Simulation summary

CaAuZn₂, (010)-oriented slab, approximately 10 Å thick, indexed in the ordered unit cell, with Sr on the outermost Ca sites
functional: WC
calculated E_gap: 0.0 eV

ScCuSe2 [P3m1]
functional: MACE-MPA-0 (machine-learned potential)
volume: 21 A^3/atom

IrPTe [No. 198], (001) surface plane, t_film = 12.0 Å
functional: GGA-PBEsol
CBM depth below vacuum: 4.6 eV

Mn2NiAl3 [P4/mmm], (110) surface, 3.9 Å film
functional: WC
remark: doubtful
mean density of states in a window of roughly ±0.2 eV centred on E_F: 0.878 states/eV per atom
spin polarization near the Fermi level: -54.08 %

Ca₂RhF₈ [No. 12], (001) surface plane, t_film = 12.7 Å
functional: HSE
⟨d_NN⟩: 1.999 Å
height difference between the highest and lowest nuclei in the film: 11.25 Å
shortest nearest-neighbor distance: 1.856 Å

Sc₃SiC [No. 221], neutral interstitial O (Oᵢ), pure-element reservoirs, 40-atom supercell
functional: GAM
remark: doubtful: it includes the strain energy of another functional's geometry
formation enthalpy: -3.1 eV

MnO₂, (001)-oriented slab, approximately 10 Å thick, with S on the outermost O sites
functional: GGA-PBEsol
mean density of states in a window of roughly ±0.2 eV centred on E_F: 0.214 states/eV per atom
spin polarization near the Fermi level: 20.08 %
max. atomic spin moment m_s: 2.596 μ_B

ZnTe [F-43m], W substituting for Zn, 1 in 16
functional: PET-OMat-S (machine-learned potential)
energy of substitution: 4.4 eV

Li₂HPS₄ [No. 1]
functional: WC
remark: doubtful: it includes the strain energy of another functional's geometry
ΔE_f: -0.7 eV/atom

MoAl₄ [No. 87], (100) surface plane, t_film = 9.8 Å
functional: HSE
mean density of states in a window of roughly ±0.2 eV centred on E_F: 0.280 states/eV per atom

FeGe₂ [No. 140]
functional: BLYP
mean density of states in a window of roughly ±0.4 eV centred on E_F: 0.539 states/eV per atom
spin polarization near the Fermi level: -21.45 %
max. atomic spin moment m_s: 1.311 μ_B
expt.: ordered moment 1 μB (for Fe, 4.2 K, approximate)

Pd₃PtSi₈ [No. 12]
functional: GGA-PBEsol
ΔE_f: -0.4 eV/atom